When substitutional C on the N site adjacent to substitutional C on the B site in h-BN (P63/mmc, No. 194) (expt. lattice, q = +1, C2v) is calculated with r2SCAN, the mean distance from C to 2 N neighbours (for the defect's C nearest to N) is 1.372 Å, the bond length C-C (at the defect) is 1.424 Å and the net spin moment is 1 μB.
We ran PBEsol at r2SCAN's lattice on C on N's site next to C on Si's site in β-Si3N4 (P63/m) (charge +2, C1 but nearly Cs symmetry) and found that its mean distance from C to 2 N neighbours (for the defect's C with the shorter distance to its nearest N) is 1.371 Å and its bond length C-N (the 3rd shortest at the defect) is 1.434 Å.